r²SCAN predicts that an O atom (bonded to 4 In; 3.35 Å from the defect) at an O vacancy holding one H (charge -1; as H on metal; the missing O was bonded to 2 In and 1 Zn; nearest metals Zn at 1.7 Å, In at 1.7 Å, In at 2.3 Å, Zn at 3.2 Å and In at 3.3 Å) in low-density amorphous InGaZnO4 (5.53 g/cm³) (remark: such values missed their lab check; a learned potential made the glass; metals trap two of the electrons, and in HSE06 such forms are almost never as stable as charge +1) has a quadrupole coupling C_Q of ¹⁷O of -1.89 MHz and a field-gradient asymmetry η of 0.42.

LAK on r²SCAN geometries gives an O atom (bonded to 3 Ga at 1.86 to 1.96 Å) in non-crystalline Ga2O3 (melt-quench model no. 4, without defects) (remark: such values missed their lab check; a learned potential made the glass) a quadrupole coupling C_Q of ¹⁷O of 5.44 MHz.

LAK on r²SCAN geometries gives an O atom (bonded to 2 In and 1 Ga; 2.78 Å from the defect) at interstitial H (charge -1; as H on metal; nearest metals Zn at 1.8 Å, In at 1.9 Å, In at 2.8 Å, Zn at 3.1 Å and Ga at 3.3 Å) in amorphous oxide with a metal composition of In:Ga:Zn = 3:1:2 (remark: such values missed their lab check; a learned potential made the glass; usually not the lowest form at this charge) a quadrupole coupling C_Q of ¹⁷O of 4.34 MHz.

HSE06 on r²SCAN geometries predicts that an O atom (neighbours Ga at 1.83 Å (which has 4 O), Ga at 1.85 Å (4 O), In at 2.23 Å (6 O); 2.88 Å from the defect) at an O vacancy holding one H (charge +1; as H on metal; the missing O was bonded to 1 In, 1 Ga and 1 Zn; nearest metals In at 1.8 Å, Zn at 2.5 Å, Ga at 2.6 Å, In at 3.2 Å and Zn at 3.4 Å) in amorphous oxide with a metal composition of In:Ga:Zn = 1:1:4 (remark: such values missed their lab check; a learned potential made the glass) has a quadrupole coupling C_Q of ¹⁷O of 5.79 MHz and a field-gradient asymmetry η of 0.09.

LAK on r²SCAN geometries predicts that an O atom (bonded to 1 Ga and 2 Zn at 1.79 to 1.98 Å) in a-Ga-Zn-O (cation ratio Ga:Zn = 1:5) (melt-quench model no. 2, without defects) (remark: such values missed their lab check; a learned potential made the glass) has a quadrupole coupling C_Q of ¹⁷O of 3.71 MHz.

LAK on r²SCAN geometries gives an O atom (bonded to 1 In, 1 Ga and 1 Zn; 2.45 Å from the defect) at interstitial H (charge -1; as H on metal; nearest metals Zn at 1.6 Å, In at 2.1 Å, Ga at 2.4 Å, Ga at 3.1 Å and Ga at 3.2 Å) in amorphous In-Ga-Zn oxide (In:Ga:Zn = 1:3:2) (remark: such values missed their lab check; a learned potential made the glass; usually not the lowest form at this charge; includes a lasting rearrangement of the glass) a quadrupole coupling C_Q of ¹⁷O of 5.50 MHz.

r²SCAN gives an O atom (bonded to 4 In; 2.95 Å from the defect) at an O vacancy (charge +2; the missing O was bonded to 3 In and 1 Zn; nearest metals In at 2.2 Å, In at 2.6 Å, Zn at 2.7 Å, In at 2.7 Å and In at 3.3 Å) in amorphous In-Ga-Zn oxide (In:Ga:Zn = 2:1:1) (remark: such values missed their lab check; a learned potential made the glass; includes a lasting rearrangement of the glass) a quadrupole coupling C_Q of ¹⁷O of -2.69 MHz and a field-gradient asymmetry η of 0.61.

HSE06 on r²SCAN geometries predicts that an O atom (bonded to 3 Ga; 2.72 Å from the defect) at an O vacancy (charge +2; the missing O was bonded to 4 Ga; nearest metals Ga at 2.2 Å, Ga at 2.2 Å, Ga at 2.5 Å, Ga at 2.7 Å and Ga at 3.5 Å) in a-In-Ga-O (cation ratio In:Ga = 1:5) (remark: such values missed their lab check; a learned potential made the glass) has a quadrupole coupling C_Q of ¹⁷O of 6.01 MHz.

HSE06 on r²SCAN geometries predicts that an O atom (bonded to 2 In and 1 Ga; 3.49 Å from the defect) at interstitial H (charge -1; as H on metal; nearest metals In at 1.7 Å, In at 3.1 Å, In at 3.2 Å, Ga at 3.4 Å and Ga at 3.5 Å) in amorphous oxide with a metal composition of In:Ga:Zn = 2:2:1 (remark: such values missed their lab check; a learned potential made the glass; usually not the lowest form at this charge; includes a lasting rearrangement of the glass) has a quadrupole coupling C_Q of ¹⁷O of 5.74 MHz.